DFT results

Ba2IrO3 (Immm), (010) surface, 8.0 Å film; BEEF-vdW; work function: 2.6 eV
TiCu2Al (Fm-3m); LDA; density of states within about 0.4 eV of the Fermi energy: 0.472 states/eV per atom
Ga4PAs3 (P-4m2), Te substituting for P, 1 in 4; r2SCAN+D3(BJ) (remark: doubtful); substitution energy: 1.4 eV
AuPt3La4Ge8 (Cm); PET-MAD-S 1.6 (machine-learned potential); Hill shear modulus: 32.38 GPa; Hill Young's modulus EH: 85.92 GPa; ω_max(Γ) of the simulation cell: 219.6 1/cm; mixing energy relative to LaPtGe2 and LaAuGe2 in the Cmcm structure: 3.349 meV/atom; νH: 0.327; vL (polycrystal): 3.681 km/s
MgSc2Au4Al (R-3m), neutral Sc vacancy, 32-atom cell, from the pure elements; PET-MAD-S 1.6 (machine-learned potential); defect formation enthalpy ΔHf: 2.5 eV
ordered GeS0.375Se0.375Te0.25 (Cm), point defect Al_Ge (site 2 of 6), 1 in 16; rVV10; calculated gap between the highest occupied and lowest unoccupied levels: 0.152 eV
Ga2InAg (P4/mmm), point defect Ag_In⁰, 32-atom cell, from the pure elements; r2SCAN+D3(BJ); defect formation enthalpy ΔHf: 0.1 eV
Al3Y9N2 (P-3m1); r2SCAN+SOC; density of states within about 0.4 eV of the Fermi energy: 0.677 states/eV per atom
BeFr2Se2 (Ibam), point defect Cu_Be, 1 in 6; r²SCAN; calculated largest eigenvalue gap in the neighborhood of the Fermi level: 1.701 eV; calculated gap between the highest occupied and lowest unoccupied levels: 0.367 eV
ordered Mg0.5Zn1.5AgF5 (Cm); r²SCAN; mean atomic volume: 13 Å³ per atom
La8PtAu2 (C2/m), (110) surface, 10.0 Å film; r²SCAN; nearest-neighbor distance averaged over all atoms: 2.987 Å; z_max − z_min of the slab's atomic positions: 9.463 Å; minimum interatomic distance: 2.799 Å
ordered Cs2Cd0.5Zn0.5Pb (C2/m), point defect Al_Zn, 1 in 4; r²SCAN; substitution energy: 0.6 eV
Zn2CuTi3 (P4/mmm), (110) surface plane, 3.9 Å film; r²SCAN; density of states within about 0.2 eV of the Fermi energy: 1.836 states/eV per atom
Zr4RhGe (I422); HSE06; calculated band-gap energy: 0.0 eV
NaAg2PS4 (I-42m), neutral Ag-on-Na antisite, 32-atom cell, from the pure elements; r2SCAN+D3(BJ)-ATM (remark: doubtful: it includes the strain energy of another functional's geometry); defect formation enthalpy ΔHf: 2.6 eV
ordered Hf0.5Ti0.5Ge2 (C2/m), (110) surface plane, 5.9 Å film; HSEsol (remark: doubtful: it includes the strain energy of another functional's geometry); surface energy: 1.3 J m⁻²
InAu2Hf (Fm-3m), point defect Mg_In, 1 in 8; HSE06 (remark: doubtful); substitution energy: -0.9 eV
NbYSi (P4/nmm), (100) surface plane, 9.9 Å film; r2SCAN+D3(BJ); surface energy: 2.2 J m⁻²
orthorhombic barium disilicide, point defect Ti_Si (site 2 of 3), 1 in 16; PBEsol+SOC; total spin moment per cell: 1.982 Bohr magnetons; largest local magnetic moment (spin contribution): 1.030 Bohr magnetons; largest absolute orbital contribution to an atom's magnetic moment: 0.035 Bohr magnetons
Sn2ZnNa2S6 (Fdd2), point defect Sb_Sn, 1 in 8; LDA (remark: doubtful); total spin moment per cell: 0.205 Bohr magnetons; largest local magnetic moment (spin contribution): 0.042 Bohr magnetons
Mg3In (P63/mmc); r²SCAN; density of states within about 0.4 eV of the Fermi energy: 0.386 states/eV per atom
2H-tin disulfide, point defect Ta_Sn, 1 in 9; HSE06+D3(BJ); calculated gap between the highest occupied and lowest unoccupied levels: 0.000 eV; largest local magnetic moment (spin contribution): 0.432 Bohr magnetons
Hf4SSe7 (P3m1), neutral Se vacancy (site 4 of 7), 36-atom cell; LDA (remark: doubtful); total spin moment per cell: 0.036 Bohr magnetons; largest local magnetic moment (spin contribution): 0.004 Bohr magnetons
ordered Sn0.25Ge0.625Si0.125 (Pm), point defect As_Sn (next to 2 Ge and 2 Si), 25% As; HSE06; density of states within about 0.4 eV of the Fermi energy: 0.172 states/eV per atom